Calculated properties

r2SCAN+rVV10 predicts that a free-standing (11-20)-cut membrane of corundum-structured Al2O3 (R-3c) comprising 8 cationic layers (indexing cell: 4.8 × 4.8 × 13.0 Å, adsorbates: none) (remark: not checked against measurements) has an average bond length of 2-fold coordinated surface O of 1.73 Å, a ⟨q_Bader⟩ of surface O_2c of -1.62 e, an average bond length of 3-fold coordinated surface O of 1.84 Å, a ⟨q_Bader⟩ of surface O_3c of -1.65 e, an average bond length of 4-fold coordinated surface O of 1.96 Å and a ⟨q_Bader⟩ of surface O_4c of -1.68 e.
r2SCAN+rVV10 predicts that an unsupported 4-cation-layer (101) slab cleaved from ferroelectric o-HfO2 (Pca21) (polar along c, added OH⁻/H⁺ ion pairs at 1 per 36 Å² cell, anion on the positive face and cation on the negative) (remark: not checked against measurements) has a mean bond distance from O to its 2 nearest-neighbor cations at the surface the polarization points toward of 2.02 Å, an avg. Bader charge of O (CN = 2, +P surface) of -1.28 e, a mean bond distance from O to its 3 nearest-neighbor cations at the surface the polarization points toward of 2.15 Å, an avg. Bader charge of O (CN = 3, +P surface) of -1.32 e, a mean bond length ⟨d⟩ between OH and its 2 cation neighbours on the face with positive bound charge of 2.20 Å and an average Bader charge qB of OH bridging 2 cations on the positively polarised face of -0.69 e.